Simulation summary

BaPbF₆ in R3̄ by HSE06 hybrid DFT -> electron effective mass m* 0.77 m_0
Mg3ZnPb2S4Se2 in P1 by r2SCAN meta-GGA -> electron effective mass m* 0.60 m_0